DFT results

[DFT-r2SCAN] Rh₂Ir₉Pt (P4/mmm): zz component of the Rh electric-field-gradient tensor in its principal axis system = -0.31 ×10²¹ V/m², quadrupole asymmetry parameter for rhodium = 0.00
[DFT-r2SCAN] Fr₃RbF₄ (Cmmm): zz component of the Rb electric-field-gradient tensor in its principal axis system = 1.50 ×10²¹ V/m², quadrupole asymmetry parameter for rubidium = 0.42, magnitude of the Rb quadrupole coupling constant = 4.85 MHz, highest NQR transition frequency for Rb = 2.49 MHz
[r²SCAN+U] Sr2FeSbO6 (I4/m): zz component of the Sr electric-field-gradient tensor in its principal axis system = -3.58 ×10²¹ V/m², quadrupole asymmetry parameter for strontium = 0.00, magnitude of the Sr quadrupole coupling constant = 26.4 MHz, highest NQR transition frequency for Sr = 4.40 MHz, zz component of the Fe electric-field-gradient tensor in its principal axis system = 0.71 ×10²¹ V/m², quadrupole asymmetry parameter for iron = 0.00
[r²SCAN+rVV10] KAgBeBr₄ (P2₁/m): zz component of the Be electric-field-gradient tensor in its principal axis system = -0.042 ×10²¹ V/m², quadrupole asymmetry parameter for beryllium = 0.50, magnitude of the Be quadrupole coupling constant = 0.054 MHz, highest NQR transition frequency for Be = 0.028 MHz